Q: What does PET-OMat-S (machine-learned potential) give for Au₂AgBi [P-6m2] (remark: without LO-TO splitting)?
A: The highest zone-center phonon is 153 cm-1.